First-principles data

Pt9ZnAl2 (space group P4/mmm) / DFT-r2SCAN (remark: metallic, and in good metals electrons carry most of the heat) / B/G: 2.68 / longitudinal elastic wave velocity (vl): 4.55 km s⁻¹ / speed of sound (transverse waves): 2.27 km s⁻¹ / average sound velocity: 2.55 km s⁻¹ / θ_Debye: 310 K / amorphous limit of the lattice thermal conductivity: 0.84 W m⁻¹ K⁻¹